reduced-density amorphous InGaZnO₄ (ρ = 5.24 g cm⁻³), O atom (bonded to 1 In, 1 Ga and 1 Zn; 3.96 Å from the defect) at an O vacancy holding one H (charge +1; as H on metal; the missing O was bonded to 1 In, 1 Ga and 1 Zn; nearest metals Zn at 1.8 Å, In at 2.0 Å, Ga at 2.8 Å, Zn at 3.0 Å and Zn at 3.3 Å); r2SCAN meta-GGA (remark: not checked against measurements; a learned potential made the glass; the structure isn't a minimum in HSE06; without the cell's charged background, about 0.2 eV higher per unit of positive charge; with the core hole its sign may differ); initial-state O 1s binding-energy shift (relative to its element's mean in the defect-free film): -0.11 eV; initial-state O 1s binding-energy shift (relative to the same atom without the defect): 0.00 eV